(110) thortveitite-type Cd2V2O7 surface, 16.6-Å-thick slab by MACE-MPA-0 (machine-learned potential) => surface energy γ 0.29 J/m2
Na2TaNbO6 (R3) by r²SCANh (remark: doubtful: it includes the strain energy of another functional's geometry) => formation energy referenced to the R-3 phases of NaNbO3 and NaTaO3 1.045 meV/atom
MnFeP2 (Pmn21) by PET-OMat-S (machine-learned potential) => volume 11.5 Å³ per atom
(110) Fe2Co2PtNi surface (P4/mmm), 8.2-Å-thick slab by PBE => surface energy γ 1.93 J/m2
ordered CdSe0.5Te0.5 (P-4m2), biaxially strained by +2% in the (001) plane by PBEsol => cell parameter a 4.547 Å, c lattice constant 6.038 Å
hexagonal Ta5Si3 (P63/mcm), neutral N interstitial, 32-atom cell, Ta-rich by PET-OMat-S (machine-learned potential) => defect formation energy -2.79 eV
TiVO4 (Cmmm) by PBE => density of states N(E) averaged over approximately E_F ± 0.2 eV 0.465 states/eV per atom, electron spin polarization in an energy window around E_F 99.72 %, highest spin moment of any atom 0.934 μ_B
ZrTi5N6 (C2/m), neutral nitrogen vacancy (V_N) (next to 5 Ti and 1 Zr), simulation box of 36 atoms by PBEsol => density of states N(E) averaged over approximately E_F ± 0.4 eV 0.401 states/eV per atom
Ca3Cu2O4Cl2 (I4/mmm), (101) surface, 3.8 Å film by PBE => density of states N(E) averaged over approximately E_F ± 0.2 eV 0.321 states/eV per atom
(11-20) InGa2SbAs2 surface (P3m1), 4.3-Å-thick slab by LDA => calculated direct band gap 1.615 eV
HfZrSiGeO8 (I-4m2) by MACE-MPA-0 (machine-learned potential) => volume 11.6 Å³ per atom
(11-20) CoCu surface (P-6m2), 8.6-Å-thick slab by PBEsol (remark: doubtful) => electron spin polarization in an energy window around E_F -60.70 %
ordered Sn0.25Si0.25Ge0.5 (Imm2) by PBE => cell parameter a 4.149 Å, cell length b 13.74 Å, c lattice constant 7.227 Å, ρ 4.707 g cm⁻³, average nearest-neighbor distance 2.498 Å, mean bond length at the Ge site for 4-fold coordination 2.544 Å
BP (P-6m2), sheet, 1 layer by optB86b-vdW => electron affinity χ 4.30 eV
Cd3SSeTe (P3m1), neutral tellurium vacancy (V_Te), 24-atom simulation cell, with respect to the elemental phases by PBE (remark: doubtful: it includes the strain energy of another functional's geometry) => defect formation energy 1.42 eV
CoAg3 (Pm-3m) by WC (remark: doubtful: it includes the strain energy of another functional's geometry) => ΔH_f 0.39 eV atom⁻¹
(001) Co3Pd2 surface (C2/m), 4.1-Å-thick slab by PBEsol => net spin moment 1.31 μB per atom
BeAlCo2 (Fm-3m) by PET-OMat-S (machine-learned potential) => K_0 184 GPa
Rb2Cd8AsP5 (P2/m) by PBE => ρ 5.111 g cm⁻³, average nearest-neighbor distance 2.742 Å, cell parameter a 7.675 Å, cell length b 4.431 Å, c lattice constant 12.68 Å, conventional-cell β 101.6 °
In4GaAlP6 (P1), neutral hydrogen interstitial (H_i), 36-atom simulation cell, with respect to the elemental phases by revPBE+D3(BJ) (remark: doubtful: it includes the strain energy of another functional's geometry) => defect formation energy 1.63 eV
Mn9InGa2 (P-62m) by PET-OMat-S (machine-learned potential) => speed of sound (shear waves, polycrystal) 3.051 km s⁻¹, Debye temperature from elastic constants 425.8 K
In3Al4P5As2 (P1), substitutional germanium on the arsenic site (Ge_As) (next to 1 Al and 3 In), on 1 of 4 sublattice sites by PBE (remark: doubtful) => substitutional energy 1.27 eV
BaTaAu4Al4 (P4mm), neutral gold vacancy (V_Au) (site 1 of 3), 30-atom simulation cell, with respect to the elemental phases by PBE => defect formation energy -0.60 eV
Y2Si3N4O3 (P-421m) by PBEsol => ΔH_f -2.23 eV atom⁻¹